compound & space group & system & functional & result \\
\hline
Ti$_{2}$TaSb & P4$_{2}$/mmc & Nb atom occupying a Ta lattice site, 1 in 8 & r2SCAN & lattice constant a 5.205 Å; lattice constant c 5.276 Å; mean distance from the doped site to its 14 nearest neighbours 3.037 Å; change in volume per atom 0.026 % \\
TiPdNi4 & F-43m & Au substituting for Pd, 1 in 4 & r2SCAN & lattice constant a 6.605 Å; mean distance from the doped site to its 16 nearest neighbours 2.784 Å; change in volume per atom 0.604 % \\
ScAg5O9 & P1 & far pair & HSE06 & lattice constant a 7.599 Å; lattice constant b 7.824 Å; lattice constant c 8.109 Å; shortest distance between the two Sc atoms 3.781 Å \\
Rb$_{2}$TiBr$_{4}$I$_{2}$ & C2/m & - & HSE06 & lattice constant a 13.58 Å; lattice constant b 7.712 Å; lattice constant c 7.761 Å; density 3.918 g/cm³; mean distance to the nearest neighbour 2.832 Å; β of the conventional cell 124.3 ° \\
ZrNbCN & P3m1 & Ta substituting for Zr (site 3 of 3), 1 in 12 & r2SCAN & lattice constant a 3.127 Å; lattice constant c 16.58 Å; mean distance from the doped site to its 6 nearest neighbours 2.246 Å; change in volume per atom -0.608 % \\
y-Y$_{2}$Si$_{2}$O$_{7}$ & - & S atom occupying an O lattice site (site 5 of 5), 1 in 28 & HSE06 & lattice constant a 5.064 Å; lattice constant b 8.154 Å; lattice constant c 7.378 Å; mean distance from the doped site to its nearest neighbour 2.058 Å; change in volume per atom 2.167 % \\
Pd & - & substitutional Cu, 1 in 27 & r2SCAN & lattice constant a 3.901 Å; mean distance from the doped site to its 12 nearest neighbours 2.730 Å; change in volume per atom -0.743 % \\
RuB$_{2}$ & Pmmn & Mo atom occupying a Ru lattice site, 1 in 8 & r2SCAN & lattice constant a 2.884 Å; lattice constant b 4.632 Å; lattice constant c 4.056 Å; mean distance from the doped site to its 8 nearest neighbours 2.223 Å; change in volume per atom 0.566 % \\